Task: estimate the PW6B95-D3(BJ)//ωB97X-D3(BJ) result for the gas-phase reaction Hf(CH3)2Cp2 + Si(OH)(NH2)3 → Hf(OSi(NH2)3)(CH3)Cp2 + CH4 (second reactant: a molecular model of a silanol on nitride; surface modeled: silicon nitride) (remark: not checked against measurements).
Answer: ΔH of reaction at 298 K -197.3 kJ mol⁻¹

Task: estimate the PBE0-D3(BJ) result for the gas-phase reaction Ta(NtBu)(NMe2)3 → Ta(NtBu)H(NMe2)2 + MeN=CH2 (remark: not checked against measurements).
Answer: enthalpy change of the reaction at 298 K 194.5 kJ mol⁻¹ and reaction entropy ΔS$_r$ (298 K, 1 bar) 191 J/(mol K)

Q: What does PBE0-D3(BJ)//ωB97X-D3(BJ) give for vapor-phase SiH$_2$ insertion into a bond of SiHCl$_3$ producing SiH$_2$ClSiHCl$_2$?
A: The ΔH of reaction at 298 K is -236.8 kJ mol⁻¹.

Task: estimate the rev-vdW-DF2//PBE0-D3(BJ) result for the gas-phase reaction AlH2(iPr-amd) → AlH2(CH3CH(CH3)NC(CH3)NCHCH3) + CH3 (iPr-amd: N,N'-diisopropylacetamidinate) (remark: not checked against measurements; a structure keeps a stray imaginary mode).
Answer: molar reaction enthalpy at 298 K 301.7 kJ mol⁻¹

Q: What does CCSD(T)//ωB97X-D3(BJ) give for the gas-phase reaction HfCl4 + SiH3NHSiH3 → Hf(N(SiH3)2)Cl3 + HCl (second reactant: a molecular model of an imide bridge; surface modeled: silicon nitride) (remark: not checked against measurements)?
A: The ΔH of reaction at 298 K is 49.4 kJ mol⁻¹.

Q: What does PBE0-D3(BJ)//ωB97X-D3(BJ) give for the gas-phase oxidative addition Ir(C2H4)Cp + Si2H6 → Ir(C2H4)(SiH3)2Cp (remark: the same calculation in ωB97M-V missed its lab check on transition metals' reaction enthalpies)?
A: The ΔH of reaction at 298 K is -289.1 kJ mol⁻¹.

Q: What does PBE0-D3(BJ)//ωB97X-D3(BJ) give for the gas-phase oxidative addition PtCl2(CO) + SiH2Cl2 → PtH(SiHCl2)Cl2(CO) (remark: the same calculation in ωB97M-V missed its lab check on transition metals' reaction enthalpies; a species has a lower, rearranged form)?
A: The ΔH of reaction at 298 K is -129.9 kJ mol⁻¹.

Task: estimate the optB88-vdW//PBE0-D3(BJ) result for the gas-phase reaction (CH3)3CNH2 → CH3C(CH3)CH3 + NH2 (remark: not checked against measurements).
Answer: molar reaction enthalpy at 298 K 336.9 kJ mol⁻¹

Task: estimate the r2SCAN+rVV10//PBE0-D3(BJ) result for the gas-phase reaction CH3NHCN → CH2NCN + H2 (remark: not checked against measurements).
Answer: molar reaction enthalpy at 298 K 124.6 kJ mol⁻¹

Q: What does CCSD(T)//PBE0-D3(BJ) give for the gas-phase reaction GeH3(OiPr) → GeH4 + Me2CO (remark: not checked against measurements)?
A: The enthalpy change of the reaction at 298 K is 67.2 kJ mol⁻¹.

Q: What does ωB97M-V//ωB97X-D3(BJ) give for the vapor-phase conversion of RhCl(CO)$_2$ and SiH$_2$I$_2$ into RhI(CO)$_2$ and SiH$_2$ClI by exchange of ligands (remark: not checked against measurements)?
A: The ΔH of reaction at 298 K is -43.5 kJ mol⁻¹, the Gibbs free energy change for the reaction at 100 °C and 1 bar is -45.0 kJ mol⁻¹, the Gibbs free energy change for the reaction at 200 °C and 1 bar is -45.4 kJ mol⁻¹, the Gibbs free energy change for the reaction at 300 °C and 1 bar is -45.8 kJ mol⁻¹ and the Gibbs free energy change for the reaction at 400 °C and 1 bar is -46.1 kJ mol⁻¹.

Q: What does PBE0-D3(BJ)//ωB97X-D3(BJ) give for gas-phase abstraction from MoO$_2$F$_2$ by SiH$_3$ to form MoO$_2$F and SiH$_3$F (remark: the same calculation in ωB97M-V missed its lab check on transition metals' reaction enthalpies)?
A: The ΔH of reaction at 298 K is -65.9 kJ mol⁻¹.

Task: estimate the r2SCAN-D4//PBE0-D3(BJ) result for the gas-phase reaction TiCp(NMe2)3 + NH3 → Ti(NH2)(NMe2)3 + CpH (remark: not checked against measurements).
Answer: enthalpy change of the reaction at 298 K 63.2 kJ mol⁻¹

Q: What does CCSD(T)//PBE0-D3(BJ) give for the gas-phase reaction AlH2(Me-amd) → AlH2(CH3) + CH3NCNCH3 (Me-amd: N,N'-dimethylacetamidinate) (remark: not checked against measurements)?
A: The molar reaction enthalpy at 298 K is 274.8 kJ mol⁻¹.

Q: What does r2SCAN-D4//ωB97X-D3(BJ) give for the silyl-transfer reaction SiHCl$_3$ + SiH$_4$ → SiH$_3$SiCl$_3$ + H$_2$ in the gas phase (remark: not checked against measurements)?
A: The ΔH of reaction at 298 K is 4.7 kJ mol⁻¹.

Q: What does PBE0-D3(BJ)//ωB97X-D3(BJ) give for the gas-phase reaction MoH2Cp2 + Si(NH2)4 → MoH(NH2)Cp2 + SiH(NH2)3 (second reactant: a molecular model of an amino group; surface modeled: silicon nitride) (remark: not checked against measurements)?
A: The ΔH of reaction at 298 K is 138.9 kJ mol⁻¹.

Q: What does r2SCAN-D4//ωB97X-D3(BJ) give for the vapor-phase conversion of WOCl$_4$ and Zn(C$_2$H$_5$)$_2$ into WO(C$_2$H$_5$)Cl$_3$ and Zn(C$_2$H$_5$)Cl by exchange of ligands (remark: not checked against measurements)?
A: The ΔH of reaction at 298 K is -66.3 kJ mol⁻¹.

Q: What does r2SCAN-D4//PBE0-D3(BJ) give for the gas-phase reaction ZnI2 → Zn + I2 (remark: not checked against measurements)?
A: The molar reaction enthalpy at 298 K is 287.5 kJ mol⁻¹.

Q: What does ωB97M(2)//PBE0-D3(BJ) give for the gas-phase reaction SiF4 + H2O → SiF3(OH) + HF?
A: The enthalpy change of the reaction at 298 K is 29.7 kJ mol⁻¹.

Q: What does ωB97M-V//PBE0-D3(BJ) give for the gas-phase reaction Ta(NEt)(OiPr)3 → Ta(NEt)H(OiPr)2 + Me2CO (remark: not checked against measurements)?
A: The enthalpy change of the reaction at 298 K is 195.6 kJ mol⁻¹, the reaction free energy at 298 K and 1 bar is 137 kJ mol⁻¹, the reaction free energy at 500 K and 1 bar is 96 kJ mol⁻¹ and the reaction free energy at 700 K and 1 bar is 56 kJ mol⁻¹.

Q: What does PW6B95-D3(BJ)//ωB97X-D3(BJ) give for the gas-phase reaction CH3CH2SH + cyclo[OSiH2OSiH2OSiH2] → CH3CH2SSiH2OSiH2OSiH2OH (second reactant: a molecular model of a siloxane ring of three Si; surface modeled: silica) (remark: not checked against measurements)?
A: The ΔH of reaction at 298 K is 21.7 kJ mol⁻¹.

Q: What does CCSD(T)//ωB97X-D3(BJ) give for the gas-phase insertion Si(CH3)3(N(CH3)2) + SiH2 → CH3N(CH3)Si(CH3)2SiH2CH3?
A: The ΔH of reaction at 298 K is -209.1 kJ mol⁻¹.

Task: estimate the PBE0-D3(BJ) result for the gas-phase reaction Se(NEtMe)2 → SeH(NEtMe) + MeN=CHMe (remark: not checked against measurements).
Answer: enthalpy change of the reaction at 298 K 40.8 kJ mol⁻¹ and reaction entropy ΔS$_r$ (298 K, 1 bar) 182 J/(mol K)

Task: estimate the optB88-vdW//PBE0-D3(BJ) result for the gas-phase reaction Al(CH3)BrCl → AlBrCl + CH3 (remark: not checked against measurements).
Answer: molar reaction enthalpy at 298 K 323.0 kJ mol⁻¹

Q: What does ωB97M-V//PBE0-D3(BJ) give for the gas-phase reaction CH2CHCHCHCCH → CHCCHCHCCH + H2 (remark: not checked against measurements)?
A: The molar reaction enthalpy at 298 K is 188.0 kJ mol⁻¹.

Task: estimate the ωB97M(2)//PBE0-D3(BJ) result for the gas-phase reaction Mo(NtBu)2(NMe2)2 + SiH4 → Mo(NtBu)2H(NMe2) + SiH3(NMe2) (remark: not checked against measurements).
Answer: enthalpy change of the reaction at 298 K 14.0 kJ mol⁻¹

Q: What does ωB97M-V//PBE0-D3(BJ) give for the gas-phase reaction AlH2(SiMe3) → AlH + SiHMe3 (remark: not checked against measurements)?
A: The enthalpy change of the reaction at 298 K is 84.7 kJ mol⁻¹, the reaction free energy at 298 K and 1 bar is 51 kJ mol⁻¹, the reaction free energy at 500 K and 1 bar is 28 kJ mol⁻¹ and the reaction free energy at 700 K and 1 bar is 4 kJ mol⁻¹.

Q: What does CCSD(T)//ωB97X-D3(BJ) give for the vapor-phase conversion of ScBr$_3$ and AlH(CH$_3$)$_2$ into ScHBr$_2$ and Al(CH$_3$)$_2$Br by exchange of ligands (remark: not checked against measurements)?
A: The ΔH of reaction at 298 K is 55.2 kJ mol⁻¹.

Task: estimate the r2SCAN+rVV10//PBE0-D3(BJ) result for the gas-phase reaction WBr5 → WBr4 + Br (remark: not checked against measurements; spin-orbit coupling is treated only roughly).
Answer: molar reaction enthalpy at 298 K 212.5 kJ mol⁻¹

Q: What does CCSD(T)//PBE0-D3(BJ) give for the gas-phase reaction SiEt4 + NH3 → SiEt3(NH2) + C2H6?
A: The enthalpy change of the reaction at 298 K is -58.3 kJ mol⁻¹.

Task: estimate the CCSD(T)//ωB97X-D3(BJ) result for the gas-phase ligand exchange IrCp(CO)2 + AlCl3 → IrCl(CO)2 + AlCpCl2 (remark: not checked against measurements).
Answer: ΔH of reaction at 298 K 171.1 kJ mol⁻¹

Q: What does ωB97M(2)//PBE0-D3(BJ) give for the gas-phase reaction P(NMe2)3 + NH3 → P(NH2)(NMe2)2 + HNMe2 (remark: not checked against measurements)?
A: The enthalpy change of the reaction at 298 K is 13.0 kJ mol⁻¹.